First-principles data

formula  space group  functional  ρ [g/cm³]  E<sub>compound</sub> − E<sub>competing</sub> phases [meV atom⁻¹]  atomization energy per atom [eV/atom]  electronic DOS g(E<sub>F</sub>) [per eV per atom]
Au<sub>4</sub>TiZr<sub>2</sub>  No. 139  r2SCAN  12.97  57  4.79  0.44